Calculated properties

Within r²SCAN, 1.3×10²¹ cm⁻³ Al-doped SiC (polytype 4H, P63mc, Si-site dopant fraction 2.78%) (charge-neutral periodic doping, hexagonal site bonded to 4 carbon atoms, cell fixed to the undoped r2SCAN lattice, dopant site symmetry 3m, no spin-orbit interaction) (remark: not checked against measurements; another form is close in energy, and other methods may prefer it) is found to have a number of valence-band holes per acceptor of 1.

Within HSE06 on r2SCAN+rVV10 geometries, Ta-doped 2H-MoS₂ (P63/mmc) with 4.17% of Mo sites substituted (7.7×10²⁰ cm⁻³) (layered bulk crystal, periodic neutral dopants, pristine r2SCAN+rVV10 cell, no SOC) (remark: not checked against measurements) is found to have a number of valence-band holes per acceptor of 1 and a calculated E_g (undoped host) of 1.489 eV.

Within LAK on r2SCAN geometries, Tl-doped Si (Fd-3m, 3.12 at.% substitutional Tl, 1.5×10²¹ cm⁻³) (neutral dopants arranged periodically, fixed undoped r2SCAN cell, without spin-orbit interaction) (remark: not checked against measurements) is found to have a number of valence-band holes per acceptor of 1.

Within r²SCAN, Zn-doped GaAs (F-43m, 3.4×10²⁰ cm⁻³, 1.56% of Ga sites substituted) (neutral dopants arranged periodically, fixed undoped r2SCAN cell, without spin-orbit interaction) (remark: not checked against measurements) is found to have a number of valence-band holes per acceptor of 1.